First-principles data

(0001) surface of GaN, three quarters of its topmost gallium atoms capped by NH2 and the remainder by NH3, following adsorption of 3.8 HCl per square nanometer, 1.05 nm² cell / r2SCAN+rVV10 (remark: a rebuilt layer, which a real surface needn't reach; the polar slab has an unscreened field) / mean Bader charge before the modification (lifted surface N bonded to 1 H of the added atoms): -1.30 e / mean Bader charge after the modification (lifted surface N bonded to 1 H of the added atoms): -1.21 e